{"compound": "willemite-II silicon nitride", "method": "SevenNet-0 (machine-learned potential)", "energy relative to the P63/m phase [meV/atom]": 96.06}